According to rev-vdW-DF2//r²SCAN+rVV10, the ligand transfer F* + SnCl2 → Cl* + SnFCl, which hands Cl to a top Hf atom (originally bonded to 5 F and 3 O) on fluorinated m-HfO₂(-111) with 18.3 F/nm² (1.31 nm² surface cell) (remark: r2SCAN+rVV10 missed its lab check on barriers; a lower path may exist; the barrier may be largely the molecule's release from another site; the product has a lower form; the products lie above the transition state; the saddle covers only part of the step; the starting site has a lower form; the surface is metastable, as it has a lower form) has a largest cumulative energy rise from any state to a later one on the reaction and desorption pathway of 3.10 eV.

At the rev-vdW-DF2 level, the band of the umbrella of CH3 bonded to Si (3 modes per cell) at the reacting site before the step O-SiMe3* + ZrCp(NMe2)3 → O-Zr(C5H5)(NMe2)2* + SiMe3(NMe2) (earlier: SiMe3(NMe2) binds at O-H and loses NMe2 as HNMe2) on (101) surface of α-cristobalite SiO₂ with 4.9 Q³ silanols/nm² (cell area 1.6 nm²) (remark: not checked against measurements) shows an IR band intensity per simulation cell (electric field along the surface normal) of 17 km/mol.

According to optB88-vdW on rev-vdW-DF2 geometries, an ordered monolayer of the amine C12H27N (R-NH2 → RNH2*, R = dodecyl) on clean RuAl(110) surface (3.19 molecules/nm², 2 per cell) (remark: not checked against measurements; r2SCAN+rVV10's magnetism here may be an artefact; noisy by about 0.05 eV) has a work function of the bare surface of 4.92 eV.

At the r2SCAN level, the 11 non-hydroxyl O atoms (those within 4 Å of the defect) at interstitial H (charge -1; as a hydroxyl; nearest metals Ga at 2.4 Å, Zn at 2.7 Å, Ga at 2.7 Å, Ga at 3.0 Å and Zn at 3.1 Å) in amorphous ternary oxide containing gallium and zinc in a mole ratio of 2 to 1 (remark: not checked against measurements; a learned potential made the glass; metals trap two of the electrons; without the cell's charged background, about 0.2 eV higher per unit of positive charge) shows an average initial-state O 1s BE shift vs. the same atoms in the defect-free cell of -0.12 eV.

At the rev-vdW-DF2//r²SCAN+rVV10 level, the etch step CH2F2(g) → CH2F (on 1 Ge) + F (on 1 Si) (CH2F2 breaking its C-F bond) on bare Si₀.₅Ge₀.₅(100) with buckled dimers (p(2×2)) (1.22 nm² surface cell) (remark: not checked against measurements; one random arrangement of the alloy) shows an activation barrier relative to the adsorbed reactants of 0.34 eV, a transition-state energy relative to the separated reactants of 0.11 eV, an activation energy of the reverse reaction of 2.28 eV and an overall reaction barrier, taken as the greatest climb from any state to one after it of 0.34 eV.

According to r²SCAN ΔSCF on r²SCAN+rVV10 geometries, a Cl atom (bonded to P; one of 2 alike) of intact adsorbed PCl3 on bare Rh(111) surface (surface coverage 1.01 nm⁻²) (remark: not checked against measurements; at best metastable, as a reacted form is lower) has a Cl 2p3/2 binding energy shift relative to Cl bonded to P in gas-phase PCl₃ (work function of the adsorbate-free surface added) of -2.05 eV, a Cl 2p3/2 BE shift, initial-state part (adsorbate-free surface WF added, reference: Cl bonded to P in gas-phase PCl₃) of 0.57 eV and a Cl 2p3/2 BE shift due to final-state effects, referenced to Cl bound to P in PCl₃ vapor (WF of the adsorbate-free surface added to the BE) of -2.62 eV.

At the r²SCAN+rVV10 level, In_5 on fully CH₃-terminated Si(111) (one CH₃ on each top Si atom) (adsorbed without reacting with the surface) (remark: this method missed its lab check; the flat form isn't level) shows a relative energy of the upright or heaped isomer with respect to the flat-lying isomer of -0.07 eV.

According to HSE06, a regular Si-Si bond with added 2 H near the interface of SiO2 on relaxed Si0.25Ge0.75(001) (Si₀.₂₅Ge₀.₇₅ side of interface 2, d = 0.7 Å) (remark: one site in one model; the passivant doesn't stay bonded at the defect) has a net spin moment, q = +2 of 0.00 μB.

According to r²SCAN+rVV10, one scandium atom on an unsupported, defect-free monolayer of GaSe (at the site where it adsorbs) has a Bader charge of Sc of 1.55 e, a local magnetic moment on the Sc atom from Hirshfeld partitioning of 0.33 μB, a total magnetization of 1 μB, a distance of closest approach between Sc and Se atoms of 2.56 angstrom and a distance of closest approach between Sc and Ga atoms of 2.60 angstrom.

According to BEEF-vdW on rev-vdW-DF2 geometries, an ordered monolayer of the aminosilane C15H36N2Si (O-H* + R-SiMe2(NMe2) → O-SiMe2R* + HNMe2, R = 11-aminoundecyl) on (0001) surface of β-Si₃N₄ with OH and NH coverages of 6.0 and 6.0 nm⁻² (2 molecules/nm², 1 per cell) (remark: not checked against measurements; the uncoated surface has a lower, rebuilt form) has an energy change per molecule on reaction of the gas with the uncoated surface (negative if energy is released) of -1.59 eV.

At the r2SCAN level, V_O near the interface of an amorphous Al₂O₃ layer on bixbyite In₂O₃(001) (3.1 Å from interface 2 in a-Al₂O₃, coordinated by 3 Al) (remark: one site in one model; not converged with the cell's size; a lower structure may be missing; the same calculation in HSE06 missed its lab check) shows a U_eff = E(q+1) + E(q−1) − 2E(q) at q = +1 of -1.19 eV.

At the HSE06 ΔSCF on r²SCAN+rVV10 geometries level, a surface Al atom (bonded to 5 O; 4.1 Å below the adsorbate-free surface's top heavy atom) beside the adsorbed product of the step O-H* + SiH(NMe2)3 → O-SiH(NMe2)2* + HNMe2 on chlorinated α-Al2O3(0001), with 5.1 terminal Cl and 5.1 bridging OH per nm² (coverage 0.73 per nm²) (remark: its lab check passed, but had no case like this; the product may have lower forms) shows an Al 2p3/2 binding energy shift relative to the substrate peak of 0.15 eV.